Calculations on the Mn_{Ti} defect in CaTi2O4 (Cmcm) (substitution level 1/12) with GGA-PBEsol yield a substitutional energy of 3.06 eV. Calculations on the Ar_{i}^{0} defect in SiO2 (silicon dioxide) (Cmc21) (24-atom host supercell, O-rich regime) with DFT-LDA (remark: doubtful: it includes the strain energy of another functional's geometry) yield an energy of formation of -0.04 eV. With r²SCAN, we obtain for ScTiP(100) (P4/nmm) (film 13.0 angstroms in thickness) a surface energy of 1.86 J m⁻². Calculations on the Au_{Ni} defect in NiHfP2 (P4/nmm) (substitution level 1/8) with MS1 yield a density of states within about 0.4 eV of the Fermi energy of 0.412 states/eV per atom. With DFT-LDA, we obtain for Pb3SnS4(010) (P21/m) (film 6.2 angstroms in thickness) a valence band maximum below the vacuum level of 4.83 eV. With LDA (VWN), we obtain for a (10-10) film of Mo2Zn (about 12 Å thick ({211} on the underlying cubic axes)) a calculated bandgap of 0.00 eV. Calculations on the Ga_{Zn} defect (site 2 of 3) in Ba2Zn4In3Sn (C222) (substitution level 1/12) with optB88-vdW (remark: doubtful: it includes the strain energy of another functional's geometry) yield a substitutional energy of -0.22 eV. With AM05, we obtain for Ge substituting for O (site 3 of 3) in CaV2O6 (C2/m) (1 in 18) (remark: doubtful: it includes the strain energy of another functional's geometry) a substitutional energy of 5.82 eV. With GGA-PBEsol, we obtain for V2Mn3CoSi2(11-20) (R3m) (film 3.9 angstroms in thickness) (remark: doubtful) a magnetic moment per atom of 0.42 μ_B/atom. Calculations on MnRu3 (Pmmn) with PET-OMat-S (machine-learned potential) yield a formation energy per atom of -0.01 eV atom⁻¹. Calculations on Cs2LiMnO4 (Cmc21) with r²SCAN yield a maximum local spin moment of 1.548 μB. With HSE, we obtain for NaICl2 (P63/mmc) a calculated minimum direct band gap of 2.582 eV and a harmonic mean of the directional hole effective masses of 1.332 m0. With GGA-PBEsol, we obtain for Co2Pd(10-10) (P-62m) (film 15.5 angstroms in thickness) a calculated bandgap of 0.00 eV. Calculations on Bi substituting for Ge in BeAg2GeS4 (I-4) (1 in 4) with rev-vdW-DF2 (remark: doubtful: it includes the strain energy of another functional's geometry) yield a substitutional energy of 1.44 eV. Calculations on Sr2BeP2(100) (Cmc21) (film 7.9 angstroms in thickness) with r²SCAN yield an average nearest-neighbor distance of 2.384 Å, a slab thickness between the outermost nuclei of 6.502 Å and a shortest interatomic distance of 1.912 Å. Calculations on a freestanding sheet of SiSe (silicon monoselenide) (Cmc21) (layer count 1) with HSE06+D3 (remark: doubtful) yield a conduction-band effective mass of 0.21 m0. With rVV10, we obtain for a freestanding sheet of VSnPt2Se8 (C2/m) (layer count 1) (remark: doubtful: differences from other cells or methods may come from unequal k-meshes, smearings or other settings) a spin polarisation in the vicinity of the Fermi level of 79.15 %. Calculations on NbPtSi(010) (Pnma) (film 5.7 angstroms in thickness) with r²SCAN yield a calculated bandgap of 0.00 eV. Calculations on YSc2Pd3 (P4/mmm) with HSEsol yield a calculated bandgap of 0.00 eV. With HLE17, we obtain for the Ta_{Ge} defect in alpha-PbO2-type germanium oxide (Pbcn) (25% Ta doping) a calculated largest Eg near the Fermi energy of 2.577 eV and a calculated electronic gap between occupied and empty levels of 0.000 eV. Experimentally, undoped GeO2 (amorphous) has an optical gap of 5.63 eV. Calculations on the Cu_{Mo} defect (12-fold site) in Mo3B2 (P4/mbm) (substitution level 1/18) with r²SCAN yield a density of states within about 0.4 eV of the Fermi energy of 0.454 states/eV per atom. With GGA-PBEsol, we obtain for MoRh4Pt4(110) (I4/mmm) (film 11.5 angstroms in thickness) a surface energy of 2.48 J m⁻². Calculations on Fe4PtNi (Pmmm) with r²SCAN (remark: doubtful: it relaxed to a cell whose proportions differ from the given one's by over 8%) yield a compression modulus of 193 GPa. Calculations on CaMg3F8 (Immm) with HSE yield an average nearest-neighbor distance around Ca (CN = 6) of 2.210 Å.